Simulation summary

When a neutral Ni vacancy (site 1 of 2) in RhFeNi2O6 (R3) (40-atom cell) is calculated with r²SCAN, the mean outward shift of the defect site's first shell of neighbours is 0.127 Å and the largest shift of a host atom is 0.295 Å.
When the Vac$_{O}^{0}$ defect in rhombohedral MgSnC$_2$O$_6$ (R-3) (40-atom host supercell) is calculated with HSE, the mean outward shift of the defect site's first shell of neighbours is -0.145 Å and the largest shift of a host atom is 0.480 Å.
We ran r²SCAN on a neutral C vacancy (next to 1 Nb, 4 Ta and 1 Ti) in TiTa2NbC4 (P4/mmm) (32-atom cell) and found that its mean outward shift of the defect site's first shell of neighbours is 0.070 Å and its largest shift of a host atom is 0.075 Å.
We ran r²SCAN on the Vac$_{N}^{0}$ defect (site 2 of 7) in monoclinic Ga$_6$AlN$_7$ (Cm) (28-atom host supercell) and found that its mean outward shift of the defect site's first shell of neighbours is -0.057 Å and its largest shift of a host atom is 0.086 Å.